DFT results

AuCu4Er (F-43m); r2SCAN meta-GGA; theoretical density: 11.87 g/cc; total DOS at the Fermi energy: 0.535 per eV per atom
Cs2SnGeBr6 (R3), (01-15) surface, another cut; r2SCAN+rVV10; surface energy: 0.21 J m-2
TiBe5N4 (P63/mmc); HSE06 hybrid DFT; theoretical smallest direct gap: 1.46 eV
SnPb2Y(010) surface (Cmcm); r2SCAN meta-GGA; electron work function: 4.04 eV
HgAg2GeTe2S2 (C2); r2SCAN+rVV10; rigidity modulus: 14 GPa; E: 37 GPa
BeKSiH5 (C2/m); r2SCAN meta-GGA; theoretical band-gap energy: 3.33 eV
Rh5Al3 (Cmmm); r2SCAN meta-GGA; theoretical density: 9.15 g/cc; energy above the lowest-energy combination of other phases: 84 meV atom⁻¹; cohesive energy (E_coh): 5.54 eV per atom; total DOS at the Fermi energy: 0.48 per eV per atom
KBa2As (Cmcm); r2SCAN+rVV10; theoretical density: 3.65 g/cc; cohesive energy (E_coh): 2.80 eV per atom; total DOS at the Fermi energy: 0.383 per eV per atom